Computed values

r²SCAN gives YAs on AlGaSb2(001) an interface energy of 0.58 J/m².
r²SCAN gives C49-TiSi2 on c-BN(001) an interface energy of 2.93 J/m².
r²SCAN gives GdB6 on InAlAs2(001) an interface energy of 0.50 J/m².
r²SCAN gives Cr on CdTe(001) an interface energy of 1.80 J/m².
r²SCAN gives Ag on BeTe(001) an interface energy of 0.75 J/m².
r²SCAN gives NiSi2 on c-BN(110) an interface energy of 3.47 J/m².
r²SCAN predicts that In on In2AsP(110) has an interface energy of 0.40 J/m².
r²SCAN gives Sc3Si5 on Si(111) an interface energy of 0.63 J/m².
r²SCAN predicts that ZrAl3 on 4H-SiC(000-1) has an interface energy of 1.86 J/m².
r²SCAN gives AuIn2 on diamond(111) an interface energy of 4.03 J/m².
r²SCAN gives HfN on Si(100) an interface energy of 1.31 J/m².
r²SCAN gives NbNi3 on BeTe(110) an interface energy of 1.33 J/m².
r²SCAN predicts that V3Si on Si(110), with Zn segregation has an interface energy of 0.76 J/m².
r²SCAN predicts that Mo3Si on ZnS(001) has an interface energy of 1.91 J/m².
r²SCAN predicts that LaH2 on GaN(000-1) has an interface energy of 0.42 J/m².
r²SCAN predicts that La4Rh3 on InGaAs2(001) has an interface energy of -1.49 J/m².
r²SCAN gives TiAl on Ge(110) an interface energy of 0.42 J/m².
r²SCAN gives Nb3Pt on 6H-SiC(0001) an interface energy of 1.56 J/m².
r²SCAN gives Sr on InGaAs2(001) an interface energy of -3.13 J/m².
r²SCAN gives ScIr on ZnO(000-1) an interface energy of -2.76 J/m².
r²SCAN predicts that Zr3Si2 on Si(100), with Sr segregation has an interface energy of 0.77 J/m².
r²SCAN gives ErZn12 on AlN(10-10) an interface energy of 1.95 J/m².
r²SCAN predicts that TiSi on Si(111), with Ba segregation has an interface energy of 1.32 J/m².
r²SCAN gives Pb on GaP(110) an interface energy of 0.76 J/m².